compound	space group	case	functional	remark	result
β-Ga2O3	C2/m	Te on O's site, on the O site with 3 Ga neighbours at a mean 1.91 Å, net spin 1 μB at charge +3 and 0 μB at charge +2	HSE06 hybrid DFT	one charge is never the lowest (negative U); the host also self-traps holes; such energies were too low in their lab check	vertical PL energy, valence band hole captured by the defect at q = +2 0.45 eV; vertical photoionisation energy for hole release from charge state +3 2.65 eV
ferroelectric orthorhombic HfO2	-	Ta substitutional on Hf, M_tot = 0 μ_B at q = +1, M_tot = 1 μ_B at q = 0	r2SCAN meta-GGA	such energies were too low in their lab check	vertical emission energy for radiative electron capture at charge state +1 0.22 eV; vertical optical ionization energy, electron to the conduction band, initial charge state 0 1.83 eV; vertical PL energy, valence band hole captured by the defect at q = 0 3.11 eV; vertical photoionisation energy for hole release from charge state +1 4.71 eV